First-principles data

Crystal  Case  Functional  Mass density [g cm⁻³]  avg. NN distance rNN [Å]  Distance from platinum to the closest atom in its first coordination shell [Å]  Longest Pt–X distance (X = first-shell neighbor) [Å]  ε⊥ (normal to the (110) plane) [%]  experiment
L12 AlPt3  +1.6% (110) biaxial strain  r2SCAN  16.93  2.717  2.717  2.795  -1.253  unstrained AlPt3 (phase not stated): density = 17.453 g/cm³ (X-ray)